First-principles data

According to DFT (r2SCAN), ZrVGe(103) surface (I4/mmm, tetragonal) (terminated by a half-occupied layer of V over Ge) has a mean tensile surface stress (τ11 + τ22)/2 of 1.6 N/m.

According to DFT (r2SCAN), Ba2MgB2S6(20-1) surface (C2/m, monoclinic) (terminated by S over B) has a vertical relaxation of surface sulfur (negative towards the centre of the slab) of -0.48 Å.

At the DFT (r2SCAN) level, rutile-type magnesium hydride(110) surface (terminated by H over Mg2H2) shows a surface energy σ of 0.57 J m-2.

According to hybrid DFT (HSE06), a random alloy of HgTe0.257S0.743 (F-43m) has a computed band gap with SOC of 0.04 eV and a computed band gap bowing parameter of 0.49 eV.